Within r2SCAN+U, CoCsHO10P3 [C2, No. 5] is found to have a first-neighbor distance r(H–O) of 1.20 Å, a first-neighbor distance r(P–O) of 1.50 Å, a first-neighbor distance r(Co–O) of 1.96 Å and a first-neighbor distance r(Cs–O) of 3.11 Å.
Within DFT-r2SCAN, FePt2 [C2/m] is found to have a first-neighbor distance r(Fe–Pt) of 2.60 Å.
Within DFT-r2SCAN, CuNb [Cmcm, No. 63] is found to have a d_NN(Cu–Cu) of 2.52 Å and a d_NN(Nb–Nb) of 2.60 Å.
RbK2Gd(PO4)2 [P-3m1] was studied in DFT-r2SCAN, where its first-neighbor distance r(P–O) equals 1.50 Å, its first-neighbor distance r(Gd–O) equals 2.28 Å, its first-neighbor distance r(K–O) equals 2.57 Å and its first-neighbor distance r(Rb–O) equals 3.14 Å.
Co2In5Ti4 [P2/m, No. 10] was studied in DFT-r2SCAN, where its first-neighbor distance r(Ti–Co) equals 2.47 Å, its first-neighbor distance r(Co–In) equals 2.73 Å and its d_NN(In–In) equals 2.94 Å.
BiFe2O8Pa [I-4m2, No. 119] was studied in r2SCAN+U, where its first-neighbor distance r(Fe–O) equals 1.85 Å, its first-neighbor distance r(Bi–O) equals 2.15 Å and its first-neighbor distance r(Pa–O) equals 2.17 Å.
Within r2SCAN+U, Cl6InLiMn [P42nm, No. 102] is found to have a first-neighbor distance r(In–Cl) of 2.52 Å, a first-neighbor distance r(Mn–Cl) of 2.52 Å and a first-neighbor distance r(Li–Cl) of 2.53 Å.
Pt3Sn2Sr [P6/mmm, No. 191] was studied in DFT-r2SCAN, where its first-neighbor distance r(Pt–Sn) equals 2.71 Å and its first-neighbor distance r(Sr–Sn) equals 3.42 Å.
CrV7 [I4/mmm, No. 139] was studied in DFT-r2SCAN, where its first-neighbor distance r(V–Cr) equals 2.54 Å and its d_NN(V–V) equals 2.54 Å.
Au2Ca3Zn3 [Cmcm, No. 63] was studied in DFT-r2SCAN, where its first-neighbor distance r(Au–Zn) equals 2.61 Å and its first-neighbor distance r(Ca–Zn) equals 3.10 Å.
AuMn3Pd12 [P4/mmm, No. 123] was studied in DFT-r2SCAN, where its first-neighbor distance r(Mn–Pd) equals 2.74 Å, its d_NN(Pd–Pd) equals 2.75 Å and its first-neighbor distance r(Pd–Au) equals 2.77 Å.
LaY2ScS6 [R3] was studied in r2SCAN+rVV10, where its first-neighbor distance r(Sc–S) equals 2.60 Å, its first-neighbor distance r(Y–S) equals 2.68 Å and its first-neighbor distance r(La–S) equals 2.81 Å.
PS3Sc6 [P21/m, No. 11] was studied in DFT-r2SCAN, where its first-neighbor distance r(Sc–S) equals 2.48 Å and its first-neighbor distance r(Sc–P) equals 2.64 Å.
K2Ce2HfS6 [C2/m] was studied in r2SCAN+rVV10, where its first-neighbor distance r(Hf–S) equals 2.57 Å, its first-neighbor distance r(Ce–S) equals 2.83 Å and its first-neighbor distance r(K–S) equals 3.16 Å.
Within DFT-r2SCAN, CoCuZr6 [I4/mmm, No. 139] is found to have a first-neighbor distance r(Zr–Co) of 2.81 Å, a first-neighbor distance r(Zr–Cu) of 2.81 Å and a d_NN(Zr–Zr) of 3.17 Å.
CuGa2LaMg [I-4m2, No. 119] was studied in DFT-r2SCAN, where its d_NN(Ga–Ga) equals 2.49 Å, its first-neighbor distance r(Cu–Ga) equals 2.62 Å, its first-neighbor distance r(Mg–Ga) equals 2.62 Å and its first-neighbor distance r(La–Ga) equals 3.30 Å.